Calculated properties

When NbTiO₄ in No. 119 (+2.4% biaxial strain parallel to (001)) is calculated with DFT (PBE), the average volume per atom is 13 Å3/atom.

We ran DFT-LDA on a two-dimensional crystal of Ge₂MnTe₄ and found that its density of states within about 0.2 eV of the Fermi energy is 0.464 states/eV per atom, its spin polarization near the Fermi level is -60.01 % and its maximum spin magnetic moment on a single atom is 2.594 μ_B.

We ran DFT (PBEsol) on a two-dimensional crystal of GaIn₂Bi₃Se₆Te₃ (remark: doubtful) and found that its electron affinity is 4.3 eV.

When ZnCd₂S₂Se in No. 156 (+0.75% biaxial strain parallel to (0001)) is calculated with Stillinger-Weber (force field), the average volume per atom is 24 Å3/atom.